First-principles data

Within r²SCAN+U, Pt₂MnO₆ in Pnnm is found to have a shear modulus of elasticity of 108 GPa and an elastic modulus of 279 GPa. Within r²SCAN, BiNi₁₁TiZr₃₅N₁₂(010) surface in Pmm2 (spin-restricted) is found to have a γ_surf of 2.02 J/m2. Within HSE06, schafarzikite-type MgSb₂O₄ is found to have a computed minimum direct band gap of 3.42 eV. Within r²SCAN+rVV10, Hf₂SeS₃ in P3̄m1 is found to have a ΔEf of -1.75 eV per atom.